Simulation summary

[transition-state theory on rev-vdW-DF2//r²SCAN+rVV10] a-Si3N4 slab terminated by NH2 (4.3 nm⁻²) and NH (4.3 nm⁻²), reaction [C2H3O2]* + HfI4 → I* + [C2H3O2]HfI3 at a full inhibitor layer of acetic acid (bound by AcOH + NH2* → C2H3O2* + NH3; 4.3 per nm²), 1.16 nm² slab cell, gas phase at 10 Pa (remark: not checked against measurements; its edge-sharing tetrahedra may be unusually reactive; one patch of a glass that a learned potential made; the slab has a lower form; with estimated vibrations): log10 of the rate constant of the reaction from the adsorbed state in s⁻¹ (250 °C) = -12.7
[transition-state theory on HSE06-D3(BJ)//r²SCAN+rVV10] a-Al2O3 with an OH site density of 7.2 sites/nm², reaction [C4H10O3Si]H* + MoCl5 → [C4H10O3Si]MoCl4* + HCl at a full inhibitor layer of butyltrihydroxysilane (bound by Si(nBu)(OH)3 + OH* → SiC4H11O3* + H2O; 3.6 per nm²), less one molecule per cell,, 1.11 nm² slab cell, gas phase at 10 Pa (remark: not checked against measurements; one patch of a glass that a learned potential made; the reference layer relaxed to a lower form; the slab has a lower form; with estimated vibrations): log10 of the rate constant of the reaction from the adsorbed state in s⁻¹ (400 °C) = 6.0
[transition-state theory on optB88-vdW//r²SCAN+rVV10] a-HfO2 with an OH site density of 6.7 sites/nm², reaction MoO2Br2 → MoO2Br* + Br*, 1.19 nm² slab cell, gas phase at 10 Pa (remark: r2SCAN+rVV10 missed its lab check on sticking probabilities; a lower path may exist; one patch of a glass that a learned potential made; other bonds change too; the saddle may be that of another motion; with estimated vibrations): log10 of the rate constant of the reaction from the adsorbed state in s⁻¹ (250 °C) = 7.6
[transition-state theory on rev-vdW-DF2//r²SCAN+rVV10] amorphous SiO2 with 4.1 OH per nm², reaction Mo(CO)6 → Mo(CO)5* + CO at a full inhibitor layer of butylphosphonic acid (bound by BuPO3H2 + OH* → PC4H10O3* + H2O; 3.4 per nm²), 1.45 nm² cell, gas at 10 Pa (remark: not checked against measurements; from a constrained structure, not a true saddle; one patch of a glass that a learned potential made; the slab has a lower form; with estimated vibrations): log10 of the rate constant of the reaction from the adsorbed state in s⁻¹ (250 °C) = -12.1
[transition-state theory on rev-vdW-DF2//r²SCAN+rVV10] TiN (100), bare, reaction MoF6 → MoF5* + F* at a full inhibitor layer of butylphosphonic acid (bound by BuPO3H2 → PC4H10O3* + ½ H2; 5.6 per nm²), 1.78 nm² slab cell, gas phase at 10 Pa (remark: not checked against measurements; from a constrained structure, not a true saddle; its electronic state is in doubt; the adsorbed precursor is ionized, so this holds only at about one per cell; with estimated vibrations): log10 of the rate constant of the reaction from the adsorbed state in s⁻¹ (400 °C) = -39.8
[transition-state theory on optB88-vdW//r²SCAN+rVV10] amorphous TiO2 with 4.1 OH per nm², reaction O-H* + Ru(EtCp)2 → O-Ru(EtCp)* + EtCpH (Ru(EtCp)2 = bis(ethylcyclopentadienyl)ruthenium) at a full inhibitor layer of butylphosphonic acid (bound by BuPO3H2 + OH* → PC4H10O3* + H2O; 3.4 per nm²), 1.46 nm² cell, gas at 10 Pa (remark: not checked against measurements; from a constrained structure, not a true saddle; its electronic state is in doubt; one patch of a glass that a learned potential made; with estimated vibrations): log10 of the rate constant of the reaction from the adsorbed state in s⁻¹ (250 °C) = -75.1
[transition-state theory on rev-vdW-DF2//r²SCAN+rVV10] clean (110) surface of tungsten, reaction [C2H3O2]* + HfCp(NMe2)3 → NMe2* + [C2H3O2]Hf(C5H5)(NMe2)2* (HfCp(NMe2)3 = (cyclopentadienyl)tris(dimethylamido)hafnium) at a full inhibitor layer of acetic acid (bound by AcOH → C2H3O2* + ½ H2; 7.4 per nm²), 1.48 nm² slab cell, gas phase at 10 Pa (remark: not checked against measurements; from a constrained structure, not a true saddle; with estimated vibrations): log10 of the rate constant of the reaction from the adsorbed state in s⁻¹ (250 °C) = -72.9
[transition-state theory on rev-vdW-DF2//r²SCAN+rVV10] clean (110) surface of molybdenum, reaction MoCp2H2 → MoH(C5H5)2* + H* (MoCp2H2 = bis(cyclopentadienyl)dihydridomolybdenum) at a full inhibitor layer of bis(dimethylamino)dimethylsilane (bound by SiMe2(NMe2)2 → SiC6H17N2* + ½ H2; 2.0 per nm²), 1.54 nm² slab cell, gas phase at 10 Pa (remark: not checked against measurements; from a constrained structure, not a true saddle; the inhibitors move aside, over an unknown barrier; the top may be a constrained point on the way into the layer; with estimated vibrations): log10 of the rate constant of the reaction from the adsorbed state in s⁻¹ (250 °C) = -3.9
[transition-state theory on optB88-vdW//r²SCAN+rVV10] hydroxylated ZrO2(-111) in the monoclinic phase, with 4.5 bridging OH/nm², reaction O-H* + Ru(EtCp)(NC4H4) → O-Ru(NC4H4)* + EtCpH (Ru(EtCp)(NC4H4) = (ethylcyclopentadienyl)(pyrrolyl)ruthenium), 1.33 nm² slab cell, gas phase at 10 Pa (remark: r2SCAN+rVV10 missed its lab check on sticking probabilities; a higher saddle may lie on the way; with estimated vibrations): log10 of the rate constant of the reaction from the adsorbed state in s⁻¹ (250 °C) = -2.6
[transition-state theory on optB88-vdW//r²SCAN+rVV10] clean (0001) surface of ruthenium, reaction Ru(C6H6)(chd) → Ru(chd)* + C6H6* (Ru(C6H6)(chd) = (benzene)(1,3-cyclohexadiene)ruthenium), 1.01 nm² slab cell, gas phase at 10 Pa (remark: r2SCAN+rVV10 missed its lab check on sticking probabilities; a higher saddle may lie on the way; crowded by its periodic images; the adsorbed molecule has a nearly broken bond; the saddle covers only part of the step; with estimated vibrations): log10 of the rate constant of the reaction from the adsorbed state in s⁻¹ (250 °C) = 5.5
[transition-state theory on HSE06-D3(BJ)//r²SCAN+rVV10] OH-terminated amorphous Ta2O5 (4.7 groups/nm²) with Mo(CO)5* from Mo(CO)6 adsorption (CO given off as the byproduct), reaction Mo(CO)5* + H2 → Mo(CO)4(H2)* + CO, 1.27 nm² slab cell, gas phase at 10 Pa (remark: not checked against measurements; one patch of a glass that a learned potential made; the adsorbed and transition states count from slightly different forms of the surface; the ligand could probably leave far faster unaided; the reference surface relaxed to a lower form; the saddle may be that of another motion; the slab has a lower form): log10 of the rate constant of the reaction from the adsorbed state in s⁻¹ (250 °C) = 3.9
[transition-state theory on optB88-vdW//r²SCAN+rVV10] bare Cu(111), reaction HfCp(NMe2)3 → C11H22HfN3* + H* (by C-H scission; HfCp(NMe2)3 = (cyclopentadienyl)tris(dimethylamido)hafnium) at a full inhibitor layer of butylamine (bound by BuNH2 → C4H10N* + ½ H2; 6.1 per nm²), 1.48 nm² cell, gas at 10 Pa (remark: not checked against measurements; a surface atom is drawn up, over an unknown barrier; from a constrained structure, not a true saddle; with estimated vibrations): log10 of the rate constant of the reaction from the adsorbed state in s⁻¹ (250 °C) = -25.2